According to rev-vdW-DF2, the reaction SiHBr2* → SiHBr* + Br* on Si-terminated Mo5Si3(110) has a d(Si–Br) at the transition state for the bond being cleaved of 2.75 Å, a ν‡ (magnitude of the imaginary frequency, fixed slab) of 92 cm⁻¹, a net Bader charge of the adsorbate at the transition state of -0.49 e and a ΔZPE‡ (forward) of -0.03 eV.
At the rev-vdW-DF2 level, the reaction SiBr3CH3* → SiBr2CH3* + Br* on Si-terminated HfSi(210) (axes b < c < a) (remark: the saddle is mainly another motion than the bond's breaking) shows a d(Si–Br) at the transition state for the bond being cleaved of 2.30 Å, a ν‡ (magnitude of the imaginary frequency, fixed slab) of 13 cm⁻¹, a net Bader charge of the adsorbate at the transition state of -0.08 e and a ΔZPE‡ (forward) of -0.01 eV.